formula, system, functional, defect formation energy [eV]
kesterite-type copper zinc tin sulphide, "V_Sn[0], 32-atom cell, chemical potentials of the pure elements", DFT-PBEsol, 3.30